DFT results

A C atom (bonded to 1 C at 1.29 Å and 2 Si at 1.84 to 1.86 Å; bonded to the added C; 0.7 Å into the amorphous SiO2 from the interface) at interstitial C (charge +2; 1.6 Å into the amorphous SiO2 from the interface) in a stack of SiO2 on 4H-SiC(1-100) was studied in r²SCAN ΔSCF on HSE06 geometries (remark: atoms' shifts narrowly missed their lab check; one small model of the interface; includes a wider rearrangement of the stack; atoms move off their sites), where its change in the same atom's C 1s binding energy on introducing the defect equals 0.16 eV.